First-principles data

| Crystal | Theory | Remark | Thermochemical threshold energy at 0 K [eV] |
|---|---|---|---|
| ion-pair production in the gas phase (e + P(SiH3)3 → SiH3⁺ + P(SiH3)2⁻ + e) | r2SCAN-D4//ωB97X-D3(BJ) | not checked against measurements | 8.99 |
| gas-phase dissociative ionization e⁻ + ZrCpCl3 → ZrCpCl2 + Cl⁺ + 2 e⁻ | r2SCAN-D4//ωB97X-D3(BJ) | not checked against measurements | 17.78 |